Simulation summary

Formula, Symmetry, System, Method, Remark, Result
orthorhombic In6P5N, C222, -, r2SCAN, -, cell volume per atom 23.7 Å³ per atom
tetragonal Ca2OPo, P4/nmm, -, GAM, -, c33 66.98 GPa; c44 17.55 GPa; Poisson's ratio ν_H in the Hill approximation 0.271
rhombohedral Sn2Cd3S2Te3, R-3m, -, r2SCAN, doubtful: the cell's symmetry or starting geometry may have kept it from a lower structure, ΔE_f -0.41 eV per atom
tetragonal ordered La2YSn0.5Si0.5C, I4/mmm, -, HSE06, -, cell volume per atom 26.1 Å³ per atom
PbGe3Si, Imm2, -1.5% uniaxial strain along [010], mBEEF, -, N(E) within ~0.2 eV of E_F 0.068 states/eV per atom
Mo4GeSn3, P-43m, -, TM, -, ΔE_f 1.62 eV per atom
monoclinic NaSr2LaSe4, P2/m, "biaxial ε_∥ = -1.5%, (001) plane", r2SCAN, -, static k value 12.5
TaMo2, Fd-3m, -, HISS, without LO-TO splitting, highest phonon wavenumber at q = 0 (without LO–TO splitting) 378 cm-1
cubic VIr7, Fm-3m, -, PBEsol, -, Poisson's ratio ν_H in the Hill approximation 0.235; v_L (polycrystal) 5.742 km/s; polycrystalline shear wave velocity 3.379 km/s; Debye temperature (elastic) 464.2 K
rhombohedral ordered In0.5Ga0.5N, R3m, -, PBEsol on HSE06 bands + spin-orbit coupling, -, "μ_n (directional avg., T = 300 K) 3070 cm2/V·s; electron mobility in the ab plane at 300 K 3020 cm2/V·s; μ_n (∥ c, T = 300 K) 3169 cm2/V·s; mean mobility of electrons parallel to the strained plane at T = 300 K 3020 cm2/V·s; cross-plane electron mobility (normal to the strained plane, 300 K) 3169 cm2/V·s; μ_h (300 K, directional average) 92.40 cm2/V·s"
RbCsMgBr4, I4mm, -, r2SCAN, -, largest normal-mode wavenumber at the simulation cell's Brillouin-zone center 213.1 cm-1
MgCd2Zn2O5, Imm2, -, HSE06, -, computed energy gap 1.88 eV
tetragonal AlBP2, P-4m2, -, PBEsol on HSE06 bands + spin-orbit coupling, doubtful, "μ_h (300 K, directional average) 466.4 cm2/V·s; c-axis μ_p at 300 K 452.7 cm2/V·s"
monoclinic In3Y2SbTe6, Cm, -, PET-OMAD-S (machine-learned potential), -, polycrystalline shear wave velocity 1.672 km/s; Debye temperature (elastic) 173.1 K
trigonal ordered Cd0.5Mg0.5S0.25Se0.75, P3m1, -, PET-OMAD-S (machine-learned potential), -, cell volume per atom 26.2 Å³ per atom
Nb2InC MAX phase, P63/mmc, -, PBEsol, -, cell volume per atom 15.5 Å³ per atom